optB86b-vdW gives a bilayer of GaSe-type GaInS2 (S-In-Ga-S from the bottom) on GaSe in AbbA CaaC stacking (sites lettered from the bottom, anions in capitals, strained to a common lattice) (remark: not checked against measurements) a ΔV (top vacuum − bottom vacuum) of 257.3 mV, an interlayer C-mode frequency (rigid-layer approximation) of 14.4 1/cm and an out-of-plane rigid-layer mode frequency of 26.9 1/cm.

optB86b-vdW predicts that a bilayer of GaSe-type GaInS2 (S-In-Ga-S from the bottom) on PtSe2 in AbC CbbC stacking (stacking sequence read from the bottom up, capital letters denote anions, lattice-matched by strain) (remark: not checked against measurements) has a ΔV (top vacuum − bottom vacuum) of 339.9 mV.